{"compound": "H2O2 adsorbed on an Ir(111) slab already carrying 2.5 Me-amd per nm²", "system": "1.61 nm² cell, Me-amd: N,N'-dimethylacetamidinate", "method": "optB88-vdW//rev-vdW-DF2", "remark": "the same calculation in rev-vdW-DF2 missed its lab check on clean surfaces; the clean surface's cell may differ in width; it binds differently on the clean surface", "ΔΔE_ads vs. clean surface (positive = weaker binding) [eV]": -0.29}
{"compound": "CH3CHOH adsorbed on Rh(111) precovered with 1.9 (MeCp) per nm²", "system": "1.57 nm² cell", "method": "optB88-vdW//rev-vdW-DF2", "remark": "the same calculation in rev-vdW-DF2 missed its lab check on clean surfaces; the clean surface's cell may differ in width", "ΔΔE_ads vs. clean surface (positive = weaker binding) [eV]": 0.09}
{"compound": "adsorbed NH2NH on Mo(321) with preadsorbed C6H6 at 1.2 per nm²", "system": "surface cell area 1.67 nm²", "method": "optB88-vdW//rev-vdW-DF2", "remark": "the same calculation in rev-vdW-DF2 missed its lab check on clean surfaces; the clean surface's cell may differ in width", "ΔΔE_ads vs. clean surface (positive = weaker binding) [eV]": 0.13}
{"compound": "Ru(hfac)2(CO)2 adsorbed on Ru(0001) precovered with 12.6 Si per nm²", "system": "1.59 nm² cell, hfac: hexafluoroacetylacetonate", "method": "optB88-vdW//rev-vdW-DF2", "remark": "the same calculation in rev-vdW-DF2 missed its lab check on clean surfaces; an adsorbed state may be short-lived; the layer has a lower arrangement that the search missed; the search may have missed a lower arrangement of the layer; the clean surface was searched harder than the layer", "ΔΔE_ads vs. clean surface (positive = weaker binding) [eV]": 2.01}